Calculated properties

With PET-OMAD-S (machine-learned potential), we obtain for C5 Ta2 Ti2 V1 (R-3m) an elastic stiffness coefficient c44 of 199.2 GPa, an isotropic Poisson ratio (VRH) of 0.240, an aggregate compressional wave velocity V_P of 7.326 km/s, an aggregate shear-wave velocity V_S of 4.286 km/s and a Debye temperature (elastic) of 655.1 K.
With MACE-MPA-0 (machine-learned potential), we obtain for Hg2SeTe (P3m1) an elastic stiffness coefficient c44 of 11.60 GPa, an isotropic Poisson ratio (VRH) of 0.342, an aggregate compressional wave velocity V_P of 2.713 km/s, an aggregate shear-wave velocity V_S of 1.330 km/s and a Debye temperature (elastic) of 137.2 K.